Computed values

KCu4Se3 in P4/mmm, no. 123, uniaxial [100] strain of +1.2%; r2SCAN; mean density of states in a window of roughly ±0.2 eV centred on EF: 0.421 states/eV per atom; strain energy: 0.400 meV per atom; tension-positive uniaxial stress: 0.637 GPa
TaVMoSi6 in P2, -2.4% biaxial strain in the (001) plane; AM05; mean density of states in a window of roughly ±0.2 eV centred on EF: 0.351 states/eV per atom
BaInBi in P6_3/mmc, no. 194; LDA (VWN) (remark: doubtful); mean density of states in a window of roughly ±0.2 eV centred on EF: 0.731 states/eV per atom
NbW7 in Im-3m, no. 229; PBE; mean density of states in a window of roughly ±0.2 eV centred on EF: 0.440 states/eV per atom
selenium in Pm-3m, no. 221, biaxial ε∥ = +3.6%, (001) plane; PBE; mean density of states in a window of roughly ±0.2 eV centred on EF: 0.567 states/eV per atom; mean biaxial stress (tension positive): 3.880 GPa
rock-salt titanium nitride, biaxial ε∥ = -0.75%, (001) plane; r2SCAN+rVV10; mean density of states in a window of roughly ±0.2 eV centred on EF: 0.398 states/eV per atom; Fermi-surface average of vF: 7.420 10⁵ m/s; strain energy: 2.302 meV per atom; mean biaxial stress (tension positive): -5.429 GPa
rutile NbO2 in P42/mnm; RPBE; mean density of states in a window of roughly ±0.2 eV centred on EF: 0.529 states/eV per atom
B1 zinc selenide; PBEsol; mean density of states in a window of roughly ±0.2 eV centred on EF: 0.282 states/eV per atom; Fermi-surface average of vF: 5.121 10⁵ m/s